First-principles data

When Cu at the Σ5 (001) twist grain boundary in fcc Al (substituting on the most compressed Al site, one solute atom per 0.80 nm²) is calculated with r2SCAN meta-GGA (remark: this method missed its lab check), the impurity segregation energy with respect to the substitutional position in bulk Al (negative = attractive) is -0.02 eV.